Computed values

ωB97M-V//ωB97X-D3(BJ) predicts that the gas-phase oxidative addition Ru(cod)(CO)2 + SiH2Cl2 → Ru(SiH2Cl)(cod)Cl(CO)2 (cod: 1,5-cyclooctadiene) has an Eckart tunneling correction factor for the highest transition state at 100 °C of 1, an Eckart tunneling correction factor for the highest transition state at 200 °C of 1, an Eckart tunneling correction factor for the highest transition state at 300 °C of 1 and an Eckart tunneling correction factor for the highest transition state at 400 °C of 1. ωB97M-V//ωB97X-D3(BJ) gives the gas-phase ligand exchange Sn(CH3)4 + SiCl(CH3)3 → Sn(CH3)3Cl + Si(CH3)4 an Eckart tunneling correction factor for the highest transition state at 100 °C of 1, an Eckart tunneling correction factor for the highest transition state at 200 °C of 1, an Eckart tunneling correction factor for the highest transition state at 300 °C of 1 and an Eckart tunneling correction factor for the highest transition state at 400 °C of 1. ωB97M-V//ωB97X-D3(BJ) predicts that the gas-phase reaction MoOCl3I + HI → MoOCl2I2 + HCl has an Eckart tunneling correction factor for the highest transition state at 100 °C of 1.1, an Eckart tunneling correction factor for the highest transition state at 200 °C of 1.1, an Eckart tunneling correction factor for the highest transition state at 300 °C of 1 and an Eckart tunneling correction factor for the highest transition state at 400 °C of 1. ωB97M-V//ωB97X-D3(BJ) predicts that the gas-phase reaction SiCl3OCH3 + CH3OH → SiCl2(OCH3)2 + HCl has an Eckart tunneling correction factor for the highest transition state at 100 °C of 1, an Eckart tunneling correction factor for the highest transition state at 200 °C of 1, an Eckart tunneling correction factor for the highest transition state at 300 °C of 1 and an Eckart tunneling correction factor for the highest transition state at 400 °C of 1. ωB97M-V//ωB97X-D3(BJ) predicts that the gas-phase reaction Al(CH3CH(CH3)O)(CH3)2 + SiF(OSiH3)3 → Al(CH3CH(CH3)O)(CH3)F + Si(CH3)(OSiH3)3 (second reactant: a molecular model of a fluoride; surface modeled: silica) has an Eckart tunneling correction factor for the highest transition state at 100 °C of 1, an Eckart tunneling correction factor for the highest transition state at 200 °C of 1, an Eckart tunneling correction factor for the highest transition state at 300 °C of 1 and an Eckart tunneling correction factor for the highest transition state at 400 °C of 1. ωB97M-V//ωB97X-D3(BJ) predicts that the gas-phase protolysis Sn(CH3O)2(CH3)2 + CH3OH → Sn(CH3O)3(CH3) + CH4 has an Eckart tunneling correction factor for the highest transition state at 100 °C of 4.1, an Eckart tunneling correction factor for the highest transition state at 200 °C of 2.2, an Eckart tunneling correction factor for the highest transition state at 300 °C of 1.7 and an Eckart tunneling correction factor for the highest transition state at 400 °C of 1.4. ωB97M-V//ωB97X-D3(BJ) predicts that the gas-phase reaction SiHCl3 + (CH3)3CNH2 → SiHCl2NHC(CH3)3 + HCl has an Eckart tunneling correction factor for the highest transition state at 100 °C of 1, an Eckart tunneling correction factor for the highest transition state at 200 °C of 1, an Eckart tunneling correction factor for the highest transition state at 300 °C of 1 and an Eckart tunneling correction factor for the highest transition state at 400 °C of 1. ωB97M-V//ωB97X-D3(BJ) predicts that the gas-phase silylation TaI5 + SiHCl3 → Ta(SiCl3)I4 + HI has an Eckart tunneling correction factor for the highest transition state at 100 °C of 1, an Eckart tunneling correction factor for the highest transition state at 200 °C of 1, an Eckart tunneling correction factor for the highest transition state at 300 °C of 1 and an Eckart tunneling correction factor for the highest transition state at 400 °C of 1. ωB97M-V//ωB97X-D3(BJ) gives the gas-phase ligand exchange B(CH2CH3)2(CH3) + Zn(C2H5)2 → B(CH2CH3)3 + Zn(C2H5)(CH3) an Eckart tunneling correction factor for the highest transition state at 100 °C of 1, an Eckart tunneling correction factor for the highest transition state at 200 °C of 1, an Eckart tunneling correction factor for the highest transition state at 300 °C of 1 and an Eckart tunneling correction factor for the highest transition state at 400 °C of 1. ωB97M-V//ωB97X-D3(BJ) predicts that the gas-phase oxidative addition Rh(C2H4)(acac) + N2H4 → Rh(C2H4)(acac)(NH2)2 (acac: acetylacetonate) (remark: spin-contaminated) has an Eckart tunneling correction factor for the highest transition state at 100 °C of 3.2, an Eckart tunneling correction factor for the highest transition state at 200 °C of 2, an Eckart tunneling correction factor for the highest transition state at 300 °C of 1.6 and an Eckart tunneling correction factor for the highest transition state at 400 °C of 1.4. ωB97M-V//ωB97X-D3(BJ) predicts that the gas-phase abstraction Cu(P(CH3)3)(acac) + CH3 → Cu(P(CH2)(CH3)2)(acac) + CH4 (acac: acetylacetonate) has an Eckart tunneling correction factor for the highest transition state at 100 °C of 14, an Eckart tunneling correction factor for the highest transition state at 200 °C of 4.5, an Eckart tunneling correction factor for the highest transition state at 300 °C of 2.7 and an Eckart tunneling correction factor for the highest transition state at 400 °C of 2.1. ωB97M-V//ωB97X-D3(BJ) predicts that the homogeneous gas reaction in which Ti(CH3)Cl3 and SiH(CH3)3 swap ligands to yield TiHCl3 and Si(CH3)4 has an Eckart tunneling correction factor for the highest transition state at 100 °C of 1, an Eckart tunneling correction factor for the highest transition state at 200 °C of 1, an Eckart tunneling correction factor for the highest transition state at 300 °C of 1 and an Eckart tunneling correction factor for the highest transition state at 400 °C of 1. ωB97M-V//ωB97X-D3(BJ) gives the gas-phase ligand exchange MoHF5 + SiH4 → MoH2F4 + SiH3F an Eckart tunneling correction factor for the highest transition state at 100 °C of 1, an Eckart tunneling correction factor for the highest transition state at 200 °C of 1, an Eckart tunneling correction factor for the highest transition state at 300 °C of 1 and an Eckart tunneling correction factor for the highest transition state at 400 °C of 1. ωB97M-V//ωB97X-D3(BJ) gives the gas-phase silylation Cu(iPr-amd) + SiH2Cl2 → Cu(SiHCl2) + HiPr-amd (HiPr-amd: N,N'-diisopropylacetamidine, iPr-amd: N,N'-diisopropylacetamidinate) an Eckart tunneling correction factor for the highest transition state at 100 °C of 1, an Eckart tunneling correction factor for the highest transition state at 200 °C of 1, an Eckart tunneling correction factor for the highest transition state at 300 °C of 1 and an Eckart tunneling correction factor for the highest transition state at 400 °C of 1. ωB97M-V//ωB97X-D3(BJ) predicts that the gas-phase reaction Hf(CH3O)(NH2)3 + NH3 → Hf(NH2)4 + CH3OH has an Eckart tunneling correction factor for the highest transition state at 100 °C of 1, an Eckart tunneling correction factor for the highest transition state at 200 °C of 1, an Eckart tunneling correction factor for the highest transition state at 300 °C of 1 and an Eckart tunneling correction factor for the highest transition state at 400 °C of 1. ωB97M-V//ωB97X-D3(BJ) predicts that the gas-phase protolysis SiBr2Cl2 + HCl → SiBrCl3 + HBr has an Eckart tunneling correction factor for the highest transition state at 100 °C of 1.1, an Eckart tunneling correction factor for the highest transition state at 200 °C of 1.1, an Eckart tunneling correction factor for the highest transition state at 300 °C of 1 and an Eckart tunneling correction factor for the highest transition state at 400 °C of 1. ωB97M-V//ωB97X-D3(BJ) predicts that the gas-phase abstraction Ta((CH3)3CN)(N(CH3)2)3 + CH3 → Ta((CH3)3CN)(CH3NCH2)(N(CH3)2)2 + CH4 has an Eckart tunneling correction factor for the highest transition state at 100 °C of 4.9, an Eckart tunneling correction factor for the highest transition state at 200 °C of 2.6, an Eckart tunneling correction factor for the highest transition state at 300 °C of 1.9 and an Eckart tunneling correction factor for the highest transition state at 400 °C of 1.6. ωB97M-V//ωB97X-D3(BJ) gives the gas-phase abstraction Co(tmeda)Cl2 + NH2 → Co(CH3N(CH2)CH2CH2N(CH3)CH3)Cl2 + NH3 (tmeda: tetramethylethylenediamine) an Eckart tunneling correction factor for the highest transition state at 100 °C of 25, an Eckart tunneling correction factor for the highest transition state at 200 °C of 5.6, an Eckart tunneling correction factor for the highest transition state at 300 °C of 3 and an Eckart tunneling correction factor for the highest transition state at 400 °C of 2.2. ωB97M-V//ωB97X-D3(BJ) gives the gas-phase reaction WH3F3 + H2 → WH4F2 + HF an Eckart tunneling correction factor for the highest transition state at 100 °C of 1.1, an Eckart tunneling correction factor for the highest transition state at 200 °C of 1, an Eckart tunneling correction factor for the highest transition state at 300 °C of 1 and an Eckart tunneling correction factor for the highest transition state at 400 °C of 1. ωB97M-V//ωB97X-D3(BJ) predicts that the gas-phase protolysis SiHCl(OCH3)2 + CH3OH → SiH(OCH3)3 + HCl has an Eckart tunneling correction factor for the highest transition state at 100 °C of 1, an Eckart tunneling correction factor for the highest transition state at 200 °C of 1, an Eckart tunneling correction factor for the highest transition state at 300 °C of 1 and an Eckart tunneling correction factor for the highest transition state at 400 °C of 1. ωB97M-V//ωB97X-D3(BJ) predicts that the gas-phase reaction GeCl3NH2 + NH3 → GeCl2(NH2)2 + HCl has an Eckart tunneling correction factor for the highest transition state at 100 °C of 1, an Eckart tunneling correction factor for the highest transition state at 200 °C of 1, an Eckart tunneling correction factor for the highest transition state at 300 °C of 1 and an Eckart tunneling correction factor for the highest transition state at 400 °C of 1. ωB97M-V//ωB97X-D3(BJ) (ωB97X-V for some structures) gives the gas-phase reaction MoO2(acac)2 + SiH(NH2)3 → MoH(O)2(acac) + Si(NH2)3(OC(CH3)(CHC(O)(CH3))) (second reactant: a molecular model of a hydride on nitride; surface modeled: silicon nitride; acac: acetylacetonate) an Eckart tunneling correction factor for the highest transition state at 100 °C of 1, an Eckart tunneling correction factor for the highest transition state at 200 °C of 1, an Eckart tunneling correction factor for the highest transition state at 300 °C of 1 and an Eckart tunneling correction factor for the highest transition state at 400 °C of 1. ωB97M-V//ωB97X-D3(BJ) predicts that the gas-phase protolysis Pt(MeCp)(CH3)3 + CH3SH → Pt(CH3S)(CH3)3 + MeCpH (MeCpH: 1-methylcyclopentadiene) has an Eckart tunneling correction factor for the highest transition state at 100 °C of 1, an Eckart tunneling correction factor for the highest transition state at 200 °C of 1, an Eckart tunneling correction factor for the highest transition state at 300 °C of 1 and an Eckart tunneling correction factor for the highest transition state at 400 °C of 1. ωB97M-V//ωB97X-D3(BJ) gives the gas-phase reaction Si(CH3)2(NH2)2 + NH3 → Si(CH3)(NH2)3 + CH4 an Eckart tunneling correction factor for the highest transition state at 100 °C of 2.5, an Eckart tunneling correction factor for the highest transition state at 200 °C of 1.7, an Eckart tunneling correction factor for the highest transition state at 300 °C of 1.4 and an Eckart tunneling correction factor for the highest transition state at 400 °C of 1.3. ωB97M-V//ωB97X-D3(BJ) predicts that the gas-phase protolysis MoCl2I3 + HI → MoClI4 + HCl has an Eckart tunneling correction factor for the highest transition state at 100 °C of 1.2, an Eckart tunneling correction factor for the highest transition state at 200 °C of 1.1, an Eckart tunneling correction factor for the highest transition state at 300 °C of 1.1 and an Eckart tunneling correction factor for the highest transition state at 400 °C of 1.1. ωB97M-V//ωB97X-D3(BJ) predicts that the gas-phase reaction MoOCl4 + HBr → MoOBrCl3 + HCl has an Eckart tunneling correction factor for the highest transition state at 100 °C of 1.1, an Eckart tunneling correction factor for the highest transition state at 200 °C of 1.1, an Eckart tunneling correction factor for the highest transition state at 300 °C of 1 and an Eckart tunneling correction factor for the highest transition state at 400 °C of 1. ωB97M-V//ωB97X-D3(BJ) predicts that the gas-phase protolysis Ru(CH2CHCH2)2(cod) + N2H4 → Ru(CH2CHCH2)(NH2NH)(cod) + CH3CHCH2 (cod: 1,5-cyclooctadiene) has an Eckart tunneling correction factor for the highest transition state at 100 °C of 2.4, an Eckart tunneling correction factor for the highest transition state at 200 °C of 1.7, an Eckart tunneling correction factor for the highest transition state at 300 °C of 1.4 and an Eckart tunneling correction factor for the highest transition state at 400 °C of 1.3. ωB97M-V//ωB97X-D3(BJ) gives the gas-phase ligand exchange Ti(N(CH3)2)2Cl2 + Al(CH3)3 → Ti(N(CH3)2)(CH3)Cl2 + Al(N(CH3)2)(CH3)2 an Eckart tunneling correction factor for the highest transition state at 100 °C of 1, an Eckart tunneling correction factor for the highest transition state at 200 °C of 1, an Eckart tunneling correction factor for the highest transition state at 300 °C of 1 and an Eckart tunneling correction factor for the highest transition state at 400 °C of 1. ωB97M-V//ωB97X-D3(BJ) gives the gas-phase oxygen transfer Ir(hfac)(CO) + N2O → IrO(hfac)(CO) + N2 (hfac: hexafluoroacetylacetonate) an Eckart transmission coefficient at 100 °C for the highest-energy transition state of the singlet path of 1, an Eckart transmission coefficient at 200 °C for the highest-energy transition state of the singlet path of 1, an Eckart transmission coefficient at 300 °C for the highest-energy transition state of the singlet path of 1 and an Eckart transmission coefficient at 400 °C for the highest-energy transition state of the singlet path of 1. ωB97M-V//ωB97X-D3(BJ) predicts that the gas-phase ligand exchange TiHCpCl2 + SiH4 → TiH2CpCl + SiH3Cl has an Eckart tunneling correction factor for the highest transition state at 100 °C of 1, an Eckart tunneling correction factor for the highest transition state at 200 °C of 1, an Eckart tunneling correction factor for the highest transition state at 300 °C of 1 and an Eckart tunneling correction factor for the highest transition state at 400 °C of 1. ωB97M-V//ωB97X-D3(BJ) gives the gas-phase reaction between OsO4 and HF yielding the addition product OsO3(OH)F an Eckart tunneling correction factor for the highest transition state at 100 °C of 1.8, an Eckart tunneling correction factor for the highest transition state at 200 °C of 1.4, an Eckart tunneling correction factor for the highest transition state at 300 °C of 1.3 and an Eckart tunneling correction factor for the highest transition state at 400 °C of 1.2. ωB97M-V//ωB97X-D3(BJ) predicts that the gas-phase protolysis Rh(EtCp)(chd) + PH3 → Rh(PH2)(chd) + EtCpH (EtCpH: 1-ethylcyclopentadiene, chd: 1,3-cyclohexadiene) has an Eckart tunneling correction factor for the highest transition state at 100 °C of 1, an Eckart tunneling correction factor for the highest transition state at 200 °C of 1, an Eckart tunneling correction factor for the highest transition state at 300 °C of 1 and an Eckart tunneling correction factor for the highest transition state at 400 °C of 1.